Simulation summary

At the r2SCAN level, MgPd2Ag6 [C2/m] shows a quadrupole coupling size (Pd) of 45.0 MHz and a highest NQR line (Pd) of 13.5 MHz. According to r2SCAN+rVV10, Cs2Rb2ZnP2 [R-3m] has a quadrupole coupling size (Rb) of 22.6 MHz, a highest NQR line (Rb) of 11.3 MHz, a field gradient Vzz (Zn) of -17.0 ×10²¹ V/m², a field gradient's asymmetry (Zn) of 0.00, a quadrupole coupling size (Zn) of 50.2 MHz and a highest NQR line (Zn) of 15.0 MHz. According to r2SCAN+rVV10, C3H5NO [P21/c] has a quadrupole coupling size (N) of 2.64 MHz and a highest NQR line (N) of 2.24 MHz. At the r2SCAN+rVV10 level, Cs2ThBr4F2 [C2/m] shows a quadrupole coupling size (Th) of 4032 MHz, a highest NQR line (Th) of 1205 MHz, a field gradient Vzz (Br) of 7.47 ×10²¹ V/m², a field gradient's asymmetry (Br) of 0.90, a quadrupole coupling size (Br) of 55.8 MHz and a highest NQR line (Br) of 31.5 MHz. According to r2SCAN, Ti3Pd2Zn [Pmmm] has a quadrupole coupling size (Zn) of 13.2 MHz and a highest NQR line (Zn) of 3.88 MHz. According to r2SCAN+U, KBaPuBr6 [P42nm] has a quadrupole coupling size (Ba) of 17.4 MHz and a highest NQR line (Ba) of 9.15 MHz. According to r2SCAN+rVV10, C21H10BrClMnNO4 [P-1] has a quadrupole coupling size (Mn) of 25.8 MHz, a highest NQR line (Mn) of 6.86 MHz, a field gradient Vzz (Br) of 32.8 ×10²¹ V/m², a field gradient's asymmetry (Br) of 0.01, a quadrupole coupling size (Br) of 245 MHz and a highest NQR line (Br) of 123 MHz. At the r2SCAN level, Ni2CoPdTe6 [R3] shows a quadrupole coupling size (Pd) of 8.81 MHz and a highest NQR line (Pd) of 2.64 MHz.